* ScTiGa [P4/nmm]: PBEsol magnetic moment per atom 0.1 μB/atom